Computed values

tetragonal CuMnAs (P4/nmm), neutral Mn vacancy, 24-atom cell
functional: GGA-PBE
avg. 1NN radial relaxation around the defect (+ outward, − inward): -0.025 Å
maximum host-atom displacement: 0.204 Å

orthorhombic HgCdSeTe (Pmm2), neutral Se vacancy, periodic cell with 32 atoms
functional: GGA-PBE
avg. 1NN radial relaxation around the defect (+ outward, − inward): -0.088 Å
maximum host-atom displacement: 2.220 Å

rhombohedral Mg3CdS4 (R3m), neutral Cd vacancy, -1.5% biaxial strain in the (111) plane, 32-atom supercell
functional: GGA-PBEsol
avg. 1NN radial relaxation around the defect (+ outward, − inward): -0.076 Å
maximum host-atom displacement: 0.088 Å

Ga4AlAs5 (R3m), neutral Ga vacancy (site 4 of 4), 40-atom cell
functional: r²SCAN
avg. 1NN radial relaxation around the defect (+ outward, − inward): -0.134 Å
maximum host-atom displacement: 0.154 Å

orthorhombic HfTiZr2O8 (C222), neutral Zr vacancy, periodic cell with 36 atoms
functional: GGA-PBEsol
avg. 1NN radial relaxation around the defect (+ outward, − inward): 0.233 Å
maximum host-atom displacement: 0.610 Å

hexagonal TaVN2 (P-6m2), neutral Ta vacancy, periodic cell with 36 atoms
functional: GGA-PBEsol
avg. 1NN radial relaxation around the defect (+ outward, − inward): 0.091 Å
maximum host-atom displacement: 0.131 Å

tetragonal GeC3 (P-4m2), neutral Ge vacancy, periodic cell with 32 atoms
functional: GGA-PBE
avg. 1NN radial relaxation around the defect (+ outward, − inward): -0.215 Å
maximum host-atom displacement: 0.409 Å

Ti2HfCN2 (I4/mmm), neutral Ti-on-Hf antisite, 30-atom cell
functional: GGA-PBEsol
avg. 1NN radial relaxation around the defect (+ outward, − inward): -0.043 Å
maximum host-atom displacement: 0.078 Å

orthorhombic LiHS (Pcca), neutral S vacancy (site 2 of 2), periodic cell with 48 atoms
functional: GGA-PBE
avg. 1NN radial relaxation around the defect (+ outward, − inward): -1.518 Å
maximum host-atom displacement: 1.518 Å

fcc Au, neutral vacancy, periodic cell with 27 atoms
functional: GGA-PBEsol
avg. 1NN radial relaxation around the defect (+ outward, − inward): -0.054 Å
maximum host-atom displacement: 0.054 Å

hexagonal MoSeTe (P-6m2), neutral Mo vacancy (next to 6 Se), periodic cell with 24 atoms
functional: rev-vdW-DF2
avg. 1NN radial relaxation around the defect (+ outward, − inward): 0.018 Å
maximum host-atom displacement: 0.044 Å

SnSi4C5 (P3m1), neutral Si vacancy (site 2 of 4), 30-atom cell
functional: GGA-PBE
avg. 1NN radial relaxation around the defect (+ outward, − inward): 0.347 Å
maximum host-atom displacement: 0.400 Å

tetragonal TiHfCN (I-4m2), neutral C vacancy (next to 2 Hf and 4 Ti), periodic cell with 32 atoms
functional: r²SCAN
avg. 1NN radial relaxation around the defect (+ outward, − inward): 0.109 Å
maximum host-atom displacement: 0.126 Å

TiSn2Se6 (R-3), neutral Se vacancy, 36-atom cell
functional: PBE+D3(BJ)
avg. 1NN radial relaxation around the defect (+ outward, − inward): 0.310 Å
maximum host-atom displacement: 0.410 Å

triclinic Sb4S3Te3 (P-1), neutral antisite S on the Sb sublattice (site 2 of 2), periodic cell with 30 atoms
functional: LDA
avg. 1NN radial relaxation around the defect (+ outward, − inward): 0.078 Å
maximum host-atom displacement: 0.448 Å

orthorhombic Pt3PdSi2 (Amm2), neutral Pd vacancy (site 1 of 2), periodic cell with 36 atoms
functional: GGA-PBEsol
avg. 1NN radial relaxation around the defect (+ outward, − inward): -0.013 Å
maximum host-atom displacement: 0.099 Å

monoclinic HfZrO4 (P2_1/m), neutral antisite Hf on the Zr sublattice, periodic cell with 24 atoms
functional: GGA-PBEsol
avg. 1NN radial relaxation around the defect (+ outward, − inward): -0.011 Å
maximum host-atom displacement: 0.011 Å

rhombohedral Ge3Si5 (R3m), neutral Si vacancy (site 5 of 5), periodic cell with 32 atoms
functional: GGA-PBE
avg. 1NN radial relaxation around the defect (+ outward, − inward): 0.041 Å
maximum host-atom displacement: 0.455 Å

monoclinic Bi3SbS2Te4 (Cm), neutral Te vacancy (next to 6 Bi), periodic cell with 30 atoms
functional: r2SCAN+D3(BJ)
avg. 1NN radial relaxation around the defect (+ outward, − inward): -0.104 Å
maximum host-atom displacement: 0.377 Å

Cd2ZnS3 (Cmc21), neutral Cd vacancy (site 2 of 2), 24-atom cell
functional: GGA-PBE
avg. 1NN radial relaxation around the defect (+ outward, − inward): -0.060 Å
maximum host-atom displacement: 0.132 Å

TiTaTe4 (P-3m1), neutral Te vacancy (next to 3 Ti), 24-atom cell
functional: PBE+D3(BJ)
avg. 1NN radial relaxation around the defect (+ outward, − inward): 0.080 Å
maximum host-atom displacement: 0.081 Å

trigonal Bi2SbTe3 (P3m1), neutral Sb vacancy (site 2 of 2), periodic cell with 36 atoms
functional: PBE+D3(BJ)
avg. 1NN radial relaxation around the defect (+ outward, − inward): -0.060 Å
maximum host-atom displacement: 0.165 Å

InCu3O2 (R-3m), neutral Cu vacancy, 24-atom cell
functional: GGA-PBE
avg. 1NN radial relaxation around the defect (+ outward, − inward): 0.132 Å
maximum host-atom displacement: 0.322 Å

triclinic In5AlP6 (P1), neutral antisite Al on the In sublattice (site 3 of 5), periodic cell with 24 atoms
functional: GGA-PBEsol
avg. 1NN radial relaxation around the defect (+ outward, − inward): -0.122 Å
maximum host-atom displacement: 0.142 Å

orthorhombic Sc3InN4 (Pmmm), neutral N vacancy (site 2 of 3), periodic cell with 32 atoms
functional: LDA
avg. 1NN radial relaxation around the defect (+ outward, − inward): 0.026 Å
maximum host-atom displacement: 0.141 Å

orthorhombic Al3As2Sb (Imm2), neutral Sb vacancy, periodic cell with 30 atoms
functional: GGA-PBEsol
avg. 1NN radial relaxation around the defect (+ outward, − inward): -0.286 Å
maximum host-atom displacement: 0.671 Å

monoclinic Ba2SrHf3O9 (P2/m), neutral Ba vacancy, periodic cell with 30 atoms
functional: GGA-PBEsol
avg. 1NN radial relaxation around the defect (+ outward, − inward): 0.108 Å
maximum host-atom displacement: 0.197 Å

rhombohedral MgCdSn2O6 (R3), neutral Sn vacancy (site 2 of 2), periodic cell with 40 atoms
functional: GGA-PBE
avg. 1NN radial relaxation around the defect (+ outward, − inward): 0.279 Å
maximum host-atom displacement: 0.459 Å

monoclinic W4S7Se (Pm), neutral antisite Se on the S sublattice (site 5 of 7), periodic cell with 24 atoms
functional: PBE+D3(BJ)
avg. 1NN radial relaxation around the defect (+ outward, − inward): 0.021 Å
maximum host-atom displacement: 0.022 Å

trigonal ZrTiS2Se2 (P-3m1), neutral antisite S on the Se sublattice, periodic cell with 24 atoms
functional: PBE+D3(BJ)
avg. 1NN radial relaxation around the defect (+ outward, − inward): -0.024 Å
maximum host-atom displacement: 0.025 Å

trigonal ZrHfS2Se2 (P-3m1), neutral antisite Zr on the Hf sublattice, periodic cell with 24 atoms
functional: PBE+D3(BJ)
avg. 1NN radial relaxation around the defect (+ outward, − inward): 0.012 Å
maximum host-atom displacement: 0.012 Å

monoclinic W5Mo2C7 (Cm), neutral W vacancy (site 4 of 5), periodic cell with 42 atoms
functional: r²SCAN
avg. 1NN radial relaxation around the defect (+ outward, − inward): 0.122 Å
maximum host-atom displacement: 0.152 Å